DFT results

Crystal	Symmetry	Case	Functional	Result
V<sub>2</sub>PdAgS<sub>4</sub>	#164	neutral Pd<sub>S</sub> defect (next to 1 Ag and 3 V), 32-atom supercell, elemental reference states	PET-OMat-S (machine-learned potential)	E<sub>f</sub> 2.9 eV
Hf3Si	-	(111) film, about 7 Å thick, with Ni for the outermost Hf	PBEsol	calculated band-gap energy 0.0 eV
GaBiO<sub>4</sub>	#65	(010) surface, 10.1 Å thick film	PBEsol	IP 7.6 eV
Na<sub>3</sub>Bi	#165	Ge<sub>Bi</sub> defect, 1 in every 6 substituted	SevenNet-0 (machine-learned potential)	substitution energy 1.3 eV
SiSe	#36	2D sheet, 1L	LDA	IP 4.7 eV
Sr<sub>2</sub>N<sub>2</sub>F	#15	(010) surface, 4.2 Å thick film	r2SCAN	γ<sub>surf</sub> 0.8 J m-2
Ba<sub>3</sub>Ta<sub>2</sub>O<sub>7</sub>	#139	-	SOGGA	mean density of states in a window of roughly ±0.4 eV centred on E<sub>F</sub> 0.253 states/eV per atom
SnGeSSe	#59	(100) surface, 4.0 Å thick film	PBEsol	IP 4.9 eV
ordered CoSi<sub>0.5</sub>Ge<sub>1.5</sub>	#224	-	PBEsol	bulk modulus K 151 GPa
SrTiP2O8	C2/c	Ge substituting for P, 1 in 8	PBEsol	net spin magnetization integrated over the cell 1 μB; highest spin magnetic moment among all atomic sites 0.321 μB
FeCo<sub>7</sub>	#225	Ni<sub>Fe</sub> defect, 1 in every 4 substituted	PBEsol	mean density of states in a window of roughly ±0.4 eV centred on E<sub>F</sub> 1.143 states/eV per atom; spin polarization near the Fermi level -52.90 %; net spin magnetization integrated over the cell 53.66 μB; highest spin magnetic moment among all atomic sites 2.520 μB
Ca<sub>6</sub>ZnAl	#139	-	r2SCAN+rVV10	mean density of states in a window of roughly ±0.2 eV centred on E<sub>F</sub> 0.741 states/eV per atom
CoNi<sub>2</sub>Sb	#123	neutral V<sub>Sb</sub> defect, 32-atom supercell, elemental reference states	r2SCAN	E<sub>f</sub> 1.2 eV
Ti6Ga2C	Fm-3m	Si substituting for Ga, 1 in 8	HSE06	mean density of states in a window of roughly ±0.4 eV centred on E<sub>F</sub> 0.572 states/eV per atom; spin polarization near the Fermi level -16.15 %; highest spin magnetic moment among all atomic sites 0.378 μB
TiV<sub>3</sub>O<sub>8</sub>	#71	-	GAM	mean density of states in a window of roughly ±0.4 eV centred on E<sub>F</sub> 0.500 states/eV per atom; spin polarization near the Fermi level 98.83 %; highest spin magnetic moment among all atomic sites 1.135 μB
MgCdSSe	Pmc21	-	HSE06	calculated widest gap in the density of states around E<sub>F</sub> 2.839 eV; calculated E<sub>LUMO</sub> − E<sub>HOMO</sub> 2.839 eV